| Compound | Space group | Theory | Magnetocrystalline anisotropy energy per unit volume [MJ/m³] | MAE [meV per magnetic atom] | μ₀H_a [T] | Magnetic hardness parameter κ | Upper bound on (BH)_max [kJ/m³] |
|---|---|---|---|---|---|---|---|
| monoclinic NbFePt<sub>3</sub> | C2/c, #15 | r2SCAN with spin–orbit coupling | 0.35 | 0.16 | 1.8 | 1.35 | 48 |